H-covered Ru(0001) (θ = 1 ML, fcc sites), surface Ru atom (bonded to 2 H and 9 Ru; level with the adsorbate-free surface's top heavy atom; one of 3 alike) beside reacted Hf(NEt2)4 (turned into C16H41HfN4 (with H from the slab, with no bond to the surface)), coverage 0.63 per nm² | r²SCAN+rVV10 (remark: other products may be lower) | distance from Ru to its nearest bonded H neighbour 1.88 angstrom | max. Ru-H bond distance 1.89 angstrom | shortest Ru–Ru bond 2.60 angstrom | length of the longest ruthenium–ruthenium bond 2.72 angstrom
the aqueous oxidation of the Si-Si bond of SiH(SiH3)2-SiH3 (a cluster model of silicon) by HO2⁻, no further explicit waters, etchant at 1 mol/L, multistep oxidation | ωB97M-V/C-PCM//B3LYP-D4 (remark: this method missed its lab check; with so few waters the separated reactants lie too high, so the etchant seems too reactive) | G$_{rel}$ of the reactant complex (RC) at 25 °C, with the infinitely separated reactants set to zero 28.8 kJ/mol | free energy of the adduct intermediate relative to the isolated reactants at 25 °C -35.6 kJ/mol | Gibbs free energy of TS2 (Si–O bond formation, Si–Si and O–O bond cleavage) relative to the separated reactants at 25 °C -9.9 kJ/mol | product-complex free energy at 25 °C, referenced to the free reactants -520.1 kJ/mol
amorphous In-Ga-Zn-O (In:Ga:Zn = 3:2:1), O atom (neighbours In at 2.06 Å (which has 5 O), In at 2.07 Å (5 O), In at 2.08 Å (6 O); 2.41 Å from the defect) at an O vacancy (charge +2; the missing O was bonded to 4 In; nearest metals In at 2.4 Å, In at 2.4 Å, In at 2.6 Å, In at 2.7 Å and Ga at 3.3 Å), 1 eV broadening, energy scale calibrated to ZnO's measured peak | LAK with a full core hole on r²SCAN geometries (remark: such values missed their lab check; a learned potential made the glass; includes a lasting rearrangement of the glass) | oxygen K-edge XAS onset (0.25 Mb cross-section threshold) 531.42 eV | O K-edge XAS intensity-weighted average energy (IWAE, 528–548 eV) 538.10 eV | oxygen K-edge absorption peak energy (1st of 3 peaks) 533.4 eV | photon energy of O K-edge absorption peak 2 of 3 538.6 eV | photon energy at the 3rd of 3 O K-edge absorption maxima 543.4 eV
Si-O bond-breaking step in wet etching of SiO$_2$ (modeled by the Si(OH)F$_2$-OSiH$_3$ cluster) by liquid water, no further explicit waters, etchant at 1 mol/L, an alternative to the lowest path found, associative path | DLPNO-CCSD(T)/CBS//B3LYP-D4 plus ωB97M-V/SMD solvation (remark: this method missed its lab check; the vibrations don't confirm a saddle) | ΔG‡ at 25 °C (maximum rise in G from the reactants or any prior minimum) 132.2 kJ/mol
clean α-Al$_2$O$_3$(0001) surface, one impact of a neutral 25 eV Ar atom, incident along the normal, on a line that passes 0.74 Å from O 0.1 Å below the top and 1.36 Å from Al at the top, slab at 0 K, depths below the host's highest atom, negative above it | r²SCAN molecular dynamics (remark: one trajectory, not a mean) | depth of the projectile at t = 1.2 fs -3.62 angstrom | depth of the projectile at t = 7.1 fs -2.97 angstrom | depth of the projectile at t = 13 fs -2.32 angstrom | depth of the projectile at t = 18.9 fs -1.68 angstrom | depth of the projectile at t = 26.5 fs -1.01 angstrom | depth of the projectile at t = 43.7 fs -0.52 angstrom
(2×1)-reconstructed Si(100) surface with each dimer capped by one OH and one H and all OH on the same side of the row, band of the symmetric Mo-O stretch of O bonded to Mo (one mode per cell) at the reacting site before the step O-H* + O-MoO2Cl* → (O)2MoO2* + HCl (earlier: MoO2Cl2 binds at O-H and loses Cl as HCl), 1.2 nm² cell | rev-vdW-DF2 (remark: not checked against measurements) | surface-normal component of the infrared intensity per cell 21 km/mol
interstitial Mo in amorphous CaMgSi$_2$O$_6$, charge 0, mean over cells | r2SCAN (remark: a learned potential made the glass) | QTAIM charge of Mo at the start of migration 0.98 e | M$_{tot}$ at the migration IS 3 μB | distance from Mo to its nearest atom at the start of migration 2.00 angstrom | strain energy of the glass in the initial state of migration 5.28 eV
rutile tin(IV) oxide, cobalt substitutional on tin (Co$_\text{Sn}$), in its lowest form at each charge | DD-r²SCAN (remark: the spin is unsure; not checked against measurements) | (+/0) CTL above the VBM 0.51 eV | pressure derivative of the (+1/0) level position above the valence-band maximum -1 meV/GPa | ∂(E$_{CBM}$ − ε(+1/0))/∂P 55 meV/GPa